First-principles data

crystal	symmetry	system	theory	remark	result
Al3PAs2	I-4m2	-	GFN1-xTB (tight binding)	-	elastic stiffness coefficient c44 41.26 GPa; polycrystalline Poisson's ratio ν (Hill average) 0.300; Vickers hardness (empirical model) 4.734 GPa; longitudinal wave velocity of the polycrystalline aggregate 5.714 km/s; v_t (polycrystal) 3.052 km/s; Debye temperature (elastic) 364.9 K
Y3FeAl5	P-62m	-	HISS	not the ground state; doubtful	V/N 21 A^3/atom
AlAsS2	P2/c	external pressure of 6 GPa	DFT-PBEsol	-	density of states within about 0.2 eV of the Fermi energy 0.148 states/eV per atom
NaBaCdAs	P4/nmm	-	PET-OMat-S (machine-learned potential)	-	formation energy per atom -0.4 eV atom⁻¹